crystal, space group, case, theory, remark, surface formation energy [J/m^2], measured
alpha-quartz SiO2, P3221, "(0001) surface plane, 7.3 Å thick film", PBE, doubtful: it includes the strain energy of another functional's geometry, 2.3, "SiO2 (quartz, P3121): mean surface energy 0.78 J/m² (powder)"
TaN, P-6m2, "(11-20) surface plane, 7.3 Å thick film", PBE, -, 3.1, -
ilmenite-type ZnTiO3, -, "(0001) surface plane, 4.7 Å thick film", rigid-ion Morse (force field), doubtful, 0.9, -
CoNiGeSi, Pmc21, "(010) surface, 11.8 Å film", MACE-MPA-0 (machine-learned potential), -, 2.0, -
PtNiSi2, Pmn21, "(100) surface, 10.5 Å film", PET-OMAD-S (machine-learned potential), -, 1.8, -
VNbO4, I41md, "(110) surface plane, 9.4 Å thick film", PBEsol, -, 1.0, -
chalcopyrite CuGaTe2, I-42d, "(110) surface plane, 8.5 Å thick film", RPBE+D3, doubtful: it includes the strain energy of another functional's geometry, 0.4, -
C40 NbSi2, -, "(0001) surface plane, 8.8 Å thick film", LDA, doubtful: it includes the strain energy of another functional's geometry, 2.6, -
MgZn, Pmmn, "(100) surface plane, 4.7 Å thick film", PET-OMat-S (machine-learned potential), -, 0.7, -
HfO2, P42/nmc, "(100) surface, 5.3 Å film", PBE, doubtful: it includes the strain energy of another functional's geometry, 1.8, -
NiCu2, Fm-3m, "(110) surface plane, 7.5 Å thick film", LDA, -, 1.7, -
CoCuAl2, Cmme, "(110) surface plane, 6.4 Å thick film", EAM (force field), -, 1.3, -
NiAs-type NiBi, -, "(10-10) surface plane, 14.2 Å thick film", PBEsol, -, 0.9, -
TiIrO4, Cmmm, "(010) surface plane, 9.8 Å thick film", PBE, -, 0.8, -
TiP, P63/mmc, "(11-20) surface, 3.5 Å film", PBEsol, -, 1.5, -
wurtzite AlP, P63mc, "(10-10) surface plane, 16.8 Å thick film", PBE, -, 0.8, -
Fe2Co2Ni, C2/m, "(001) surface, 16.4 Å film", PBE, -, 2.5, -
HfMoCN, P3m1, "(11-20) surface, 9.0 Å film", PBEsol, doubtful: it includes the strain energy of another functional's geometry, 2.9, -
In2PAs, R-3m, "(11-20) surface plane, 9.8 Å thick film", PBE, doubtful: it includes the strain energy of another functional's geometry, 0.5, -
RhCo, R-3m, "(10-11) surface plane, 6.7 Å thick film", PBE, doubtful: it includes the strain energy of another functional's geometry, 2.4, -
MnNiTe2, P-3m1, "(10-10) surface plane, 14.1 Å thick film", WC, doubtful: it includes the strain energy of another functional's geometry, 0.7, -
Ni2In3, P-3m1, "(0001) surface, 16.1 Å film", PBE, -, 1.0, -
Zr2TiN3, P-3m1, "(10-10) surface plane, 10.9 Å thick film", PET-MAD-S 1.6 (machine-learned potential), -, 2.7, -
CuPt-ordered In2AsSb, R3m, "(11-20) surface, 6.7 Å film", PBEsol, -, 0.5, -
B11 TiAg, -, "(110) surface plane, 4.1 Å thick film", LDA, -, 1.9, -
CdO, Fm-3m, "(110) surface, 11.7 Å film", PBE+D3, -, 1.5, "CdO (Fm-3m): mean surface energy 0.5 J/m² (rough surface enthalpy from heat of dissolution of powder, heat of solution calorimetry)"
ZnSnO3, C2/m, "(100) surface plane, 10.4 Å thick film", PBE+D3, doubtful: it includes the strain energy of another functional's geometry, 1.1, -
WNi, P4/mmm, "(110) surface plane, 5.6 Å thick film", PET-OMat-S (machine-learned potential), -, 2.8, -
LiAlS2, R3m, "(11-20) surface plane, 9.5 Å thick film", PBE+D3(BJ), doubtful: it includes the strain energy of another functional's geometry, 0.6, -
Zr2N, P42/mnm, "(001) surface plane, 6.5 Å thick film", PBEsol, -, 2.4, -
In5P4As, I-4m2, "(100) surface plane, 4.2 Å thick film", r2SCAN, doubtful: it includes the strain energy of another functional's geometry, 0.6, -
ZrS, P4/nmm, "(110) surface plane, 10.2 Å thick film", PBE, -, 0.6, -